First-principles data

We ran PBEsol on Al2In2P2AsSb (space group Pmm2, orthorhombic) and found that its directional harmonic mean hole mass ⟨1/mh*⟩⁻¹ is 0.152 m₀, its Voigt–Reuss–Hill shear modulus is 32.16 GPa, its VRH Young's modulus is 82.72 GPa, its frequency of the highest optical mode at Γ in the computed cell is 383.1 cm^-1, its ΔH_mix relative to In4P2AsSb (Pmm2) and Al4P2AsSb (Pmm2) is 11.51 meV atom⁻¹ and its Hill-averaged Poisson ratio is 0.286.